When HfNi4 (space group I4/m) is calculated with PBEsol (remark: without LO-TO splitting), the highest zone-center phonon frequency is 253 cm⁻¹.